Computed values

Compound, Space group, Case, Theory, Remark, Result
cubic GaAs, -, "Ga(As)-C(As) associate, charge +1, atom: As with 4 Ga at 2.45 to 2.50 Å, 4.2 Å from the defect", r2SCAN ΔSCF, such values missed their lab check; the ground state's spin is unsure; one k-point can split like atoms by about 0.3 eV, As 3d core-level binding energy shift from the defect-free crystal 0.25 eV; initial-state contribution to the As 3d core-level shift relative to the perfect crystal 0.37 eV; core-hole screening component of the arsenic 3d XPS chemical shift vs. the defect-free crystal -0.12 eV
rutile GeO2, P42/mnm, "As on Ge's site next to As on Ge's site, charge 0, atom: As with 6 O at 1.77 to 1.89 Å, part of the defect", HSE06 ΔSCF on r2SCAN geometries, such values missed their lab check, ΔEB(As 3d) relative to As_Ge (q = +1) -0.85 eV
Al2O3 on As-terminated GaAs(001), -, As atom (bonded to 1 Al at 2.33 Å and 2 Ga at 2.38 to 2.41 Å; 3.8 Å from the defect's centre; 1.1 Å into the GaAs from the interface) at an As dangling bond (backed by two Ga) (charge -1; 0.5 Å into the GaAs from the interface) in a stack, PBEsol ΔSCF on HSE06 geometries, atoms' shifts narrowly missed their lab check; one small model of the interface, "As 3d core-level shift relative to the mean binding energy inside defect-free GaAs -0.91 eV; As 3d initial-state shift with respect to the average binding energy in the interior of the GaAs without the defect -1.05 eV; ΔEB(As 3d), final-state component, referred to the average line inside the GaAs in the defect-free structure 0.14 eV"
4H-SiC, "P6₃mc, No. 186", "B(Si)-As(Si) associate, 4H polytype, charge 0, on the Si site with 4 C at 1.88 to 1.89 Å and the Si site with 4 C at 1.89 to 1.90 Å, atom: As with 4 C at 1.93 to 1.94 Å, part of the defect", r2SCAN ΔSCF, such values missed their lab check, ΔEB(As 3d) relative to As_Si (q = +1) -0.51 eV; initial-state contribution to the As 3d core-level shift relative to substitutional As on the Si site in charge state +1 -0.50 eV; final-state component of the As 3d CLS (vs. As_Si with q = +1) -0.01 eV
CuAu-I ordered In₀.₅Ga₀.₅As, "P-4m2, No. 115", "Va(In)-Sn(In) associate, In and Ga in alternate (001) planes (the real alloy is mostly random), charge -2, atom: As with 2 Ga at 2.45 Å and 1 In at 2.61 Å, 2.2 Å from the defect", HSE06 ΔSCF on r2SCAN geometries, such values missed their lab check; one k-point can split like atoms by about 0.3 eV, As 3d core-level binding energy shift from the defect-free crystal -0.97 eV
Al₂O₃ on In₀.₅Ga₀.₅As(001) with As termination, -, "As atom (bonded to 1 As at 2.44 Å, 1 Al at 2.46 Å, 1 Ga at 2.60 Å and 1 In at 2.70 Å; 4.3 Å from the defect's centre; 1.2 Å into the In0.5Ga0.5As from the interface) at a regular As-As bond with added 2 H (charge +2; 1.1 Å into the In0.5Ga0.5As from the interface) in a stack", PBEsol ΔSCF on HSE06 geometries, atoms' shifts narrowly missed their lab check; one small model of the interface; the alloy is an ordered stand-in; atoms move off their sites, "As 3d core-level shift relative to the mean binding energy inside defect-free In₀.₅Ga₀.₅As 0.79 eV; As 3d initial-state shift with respect to the average binding energy in the interior of the In₀.₅Ga₀.₅As without the defect 0.70 eV; ΔEB(As 3d), final-state component, referred to the average line inside the In₀.₅Ga₀.₅As in the defect-free structure 0.09 eV"